Calculated properties

CrB-type manganese monoboride, (001) biaxial strain, ε = +3% by DFT (PBEsol) → longest B bond length in the first coordination shell 1.795 Å, strain along the (001) plane normal -2.017 %
orthorhombic cobalt nickel boride (CoNiB) (Aem2, #39) by DFT (PBEsol) → longest B bond length in the first coordination shell 2.123 Å